- amorphous SiO2 with 4.1 OH per nm², C atom (in C2H7O2Si; bonded to 3 H and O) of the adsorbed product of the step O-SiMe(OMe)2* + H2O → O-SiMe(OH)(OMe)* + MeOH (earlier: SiMe(OMe)3 binds at O-H and loses OMe as MeOH), coverage 0.69 per nm²: PBEsol ΔSCF on r2SCAN+rVV10 geometries (remark: its lab check passed, but had no case like this; one small patch, and a learned potential made the glass; the surface is metastable, as it has a lower form; the product may have lower forms) E$_B$(C 1s) (adsorbate-free surface E$_{vac}$ = 0, calibrated to one experimental line) 292.16 eV
- AlN(10-10), with one NH2 on each top Al and one H on each top N, C atom (in C2H8AlN2; bonded to 2 H, C and Al) of the adsorbed product of the step N-AlEt2* + N2H4 → N-AlEt(NHNH2)* + C2H6 (earlier: AlEt3 monomer binds at N-H and loses Et as C2H6), coverage 1.08 per nm²: HSE06 ΔSCF on r2SCAN+rVV10 geometries (remark: its lab check passed, but had no case like this; the product may have lower forms) E$_B$(C 1s) (adsorbate-free surface E$_{vac}$ = 0, calibrated to one experimental line) 287.87 eV
- bare Ir(111), C atom (in C8H20N2Si; bonded to 2 H, N and C; one of 4 alike) of reacted SiH2(NEt2)2 (split into C8H20N2Si (on Ir) and 2 × H (on Ir)), coverage 0.63 per nm²: PBEsol ΔSCF on r2SCAN+rVV10 geometries (remark: its lab check passed, but had no case like this; other products may be lower; a charge-transfer final state, so the main line may lie higher) C 1s core-level binding energy relative to E$_F$ (calibrated against one experimental peak) 285.79 eV
- β-Si$_3$N$_4$ (0001) surface without adsorbates, C atom (in C3H7O; bonded to 3 H and C; one of 2 alike) of reacted AlMe2(OiPr) (split into Al (on N), 2 × CH3 (on Si) and C3H7O (on Si)), coverage 0.67 per nm²: PBEsol ΔSCF on r2SCAN+rVV10 geometries (remark: its lab check passed, but had no case like this; the surface is metastable, as it has a lower form; other products may be lower) E$_B$(C 1s) (adsorbate-free surface E$_{vac}$ = 0, calibrated to one experimental line) 289.85 eV